Simulation summary

Q: What does r2SCAN+rVV10 give for hexagonal Sm (0001) on TiSi2 (010) [Cmcm]?
A: The interface separation energy is 3.35 J m⁻², the minimum distance across the interface d_min is 2.75 Å and the contact potential difference V_CPD is -1.93 eV.

Q: What does r2SCAN+rVV10 with HSE06 band edges give for Pm-3m CuAu3(100) on F-43m BN(100) (remark: this method failed a lab check: a barrier's change between two metals on one substrate)?
A: The ΦBn is 3.89 eV and the ΦBp is 1.90 eV.

Task: estimate the r2SCAN result for RhGa on 6H-SiC(0001).
Answer: interfacial energy σ 1.52 J m⁻²

Q: What does dielectric-dependent PBE0 give for the interface between a-Hf0.8Al0.2O1.9 and Si (remark: a learned potential made the glass; this method failed its lab check)?
A: The calculated Eg (insulator) is 6.390 eV.